Calculated properties

a-In₂O₃, In atom (bonded to 6 O; 3.50 Å from the defect) at an O vacancy (charge 0; the missing O was bonded to 4 In; nearest metals In at 2.0 Å, In at 2.1 Å, In at 2.3 Å, In at 2.8 Å and In at 3.4 Å) by LAK on r²SCAN geometries (remark: such values missed their lab check, which had only other elements; a learned potential made the glass; the structure isn't a minimum in HSE06; it may ionize in a larger cell) => ¹¹⁵In nuclear quadrupole coupling constant (C_Q) 122 MHz
non-crystalline In–Ga–Zn oxide with [In]:[Ga]:[Zn] = 1:4:1, In atom (with a share of the trapped electrons; neighbours O at 2.13, 2.19 and 2.21 Å; nearest metal Ga at 2.80 Å; 4.32 Å from the defect) at interstitial H (charge -1; as a hydroxyl; nearest metals Ga at 2.3 Å, Zn at 2.6 Å, Ga at 2.6 Å, In at 2.8 Å and Zn at 2.9 Å) by LAK on r²SCAN geometries (remark: such values missed their lab check, which had only other elements; a learned potential made the glass; metals trap two of the electrons, and in HSE06 such forms are almost never as stable as charge +1; includes a lasting rearrangement of the glass) => ¹¹⁵In nuclear quadrupole coupling constant (C_Q) -351 MHz, electric field gradient asymmetry parameter 0.45
non-crystalline In–Ga–Zn oxide with [In]:[Ga]:[Zn] = 3:1:1, In atom (bonded to 5 O at 2.08 to 2.28 Å), quenched, defect-free, sample ID 8 by DFT (r2SCAN) (remark: such values missed their lab check, which had only other elements; a learned potential made the glass) => ¹¹⁵In nuclear quadrupole coupling constant (C_Q) 196 MHz, electric field gradient asymmetry parameter 0.34
In-Zn-O in the amorphous phase (In:Zn at. ratio 2:1), In atom (bonded to 5 O; 3.53 Å from the defect) at an O vacancy holding one H (charge -1; as H on metal; the missing O was bonded to 3 In and 1 Zn; nearest metals In at 1.8 Å, In at 2.3 Å, Zn at 2.7 Å, In at 3.7 Å and In at 3.8 Å) by LAK on r²SCAN geometries (remark: such values missed their lab check, which had only other elements; a learned potential made the glass; it may ionize in a larger cell; metals trap two of the electrons, and in HSE06 such forms are almost never as stable as charge +1; the sign means little, as η is near 1) => ¹¹⁵In nuclear quadrupole coupling constant (C_Q) -242 MHz